DFT results

Within HSE06, interstitial N in BN (space group F-43m) (charge +1, spin 1, about D2d symmetry, nucleus: B with 4 N at 1.55 to 1.56 Å, 6.04 Å from the atom with the most spin, mean of 8 alike) (remark: in a test radical the isotropic part was over 25% off the all-electron value) is found to have an A(¹¹B) principal value (smallest in magnitude) of 0.73 MHz, an intermediate-magnitude principal value of the ¹¹B hyperfine tensor of 0.87 MHz, a ¹¹B hyperfine tensor eigenvalue of largest magnitude of 1.02 MHz and a core spin-polarisation contribution to the ¹¹B Fermi contact term of -0.02 MHz.

Within HSE06, B on Si's site next to N on Si's site in diamond cubic Si (space group Fd-3m) (charge -1, spin 1/2, about C3v symmetry, nucleus: B with 3 Si at 2.01 Å, part of the defect and with the most spin) (remark: sensitive to the k-mesh; in a test radical the isotropic part was over 25% off the all-electron value) is found to have an A(¹¹B) principal value (smallest in magnitude) of 17.1 MHz, an intermediate-magnitude principal value of the ¹¹B hyperfine tensor of 17.1 MHz, a ¹¹B hyperfine tensor eigenvalue of largest magnitude of 79.9 MHz and a core spin-polarisation contribution to the ¹¹B Fermi contact term of -28.7 MHz.

Within HSE06, the complex formed by a copper interstitial and a substitutional boron impurity at the silicon site (Cu_i–B_Si) in quartz (SiO2) (space group P3221) (charge -1, spin 1/2, about C2 symmetry, nucleus: B with 4 O at 1.43 to 1.51 Å, part of the defect, 2.65 Å from the atom with the most spin) (remark: this charge is never the stable one; in a test radical the isotropic part was over 25% off the all-electron value) is found to have an A(¹¹B) principal value (smallest in magnitude) of 0.00 MHz, an intermediate-magnitude principal value of the ¹¹B hyperfine tensor of 0.27 MHz, a ¹¹B hyperfine tensor eigenvalue of largest magnitude of 1.02 MHz and a core spin-polarisation contribution to the ¹¹B Fermi contact term of 0.12 MHz.